First-principles data

| compound | symmetry | system | method | remark | result |
|---|---|---|---|---|---|
| CuYO3 | Pbcm, orthorhombic | (010) facet, 12.1 Å thick film | MACE-MPA-0 (machine-learned potential) | - | surface energy γ 1.06 J/m2 |
| PtSn3S6Se2 | P3m1, trigonal | neutral sulfur on the selenium site (S_Se) (next to 3 Pt), relative to the pure elements, supercell of 36 atoms | rMS-RPBEl | doubtful: it includes the strain energy of another functional's geometry | E_form 0.03 eV |
| Bi2CuO4 | I4/mmm | (100) surface, 5.9 Å film | r2SCAN | - | mean nearest-neighbour (NN) spacing 2.087 angstrom; slab thickness between the outermost nuclei 3.830 angstrom; minimum distance between any two atoms 1.827 angstrom |
| PdTa | P4/nmm, tetragonal | (100) facet, 9.8 Å thick film | MS1 | doubtful: it includes the strain energy of another functional's geometry | surface energy γ 2.66 J/m2 |